Compound	Space group	Theory	Remark	Formation energy per atom [eV atom⁻¹]
ordered Zr1.5Hf0.5N	No. 38	MS-PBEl	doubtful: it includes the strain energy of another functional's geometry	-1.2
MoNbTi2Si4	No. 25	PBEsol	-	-0.5